Computed values

Within r²SCAN+D3(BJ), titanium niobium selenide (TiNbSe4) (space group P2/m) is found to have a calculated E_g of 0.00 eV.
Within HSE06 hybrid DFT, TlCdF2Cl (space group P4mm) is found to have a calculated E_g of 3.56 eV.
Within r2SCAN meta-GGA, Sc6Bi2SbS3 (space group C2/m) (ε = +1.6% along [010], all other strain components zero) is found to have a calculated E_g of 0.00 eV.
Within SCAN+rVV10, Au4CuSn intermetallic (space group Cmmm) is found to have a calculated E_g of 0.00 eV.
ordered In0.25Al0.75Sb0.5P0.5 (space group P3m1) was studied in DD-RSH-CAM, where its calculated E_g equals 0.80 eV.
Within HSE06 hybrid DFT, thallium tin lead selenide (Tl2SnPbSe3) (space group Cm) is found to have a calculated E_g of 0.61 eV.
Within N12-SX, Cu3Cd intermetallic (space group Pm-3m) (in the unit cell of Au3Cd) is found to have a calculated E_g of 0.00 eV.
Within GGA-PBEsol, BaTl2S2Se2 (space group Cccm) is found to have a calculated E_g of 1.12 eV.
LaTlSSe (space group P-6m2) (in the unit cell of YTlSSe) was studied in B1WC, where its calculated E_g equals 2.13 eV.
Mn2GeTe4 (space group I-42m) was studied in DFT-LDA, where its calculated E_g equals 0.15 eV.
francium zinc arsenide (Fr4ZnAs2) (space group R-3m) was studied in HSE06 hybrid DFT, where its calculated E_g equals 0.74 eV.
indium aluminum antimonide (In3Al4Sb7) (space group R3m) was studied in HSE12s+SOC, where its calculated E_g equals 0.99 eV.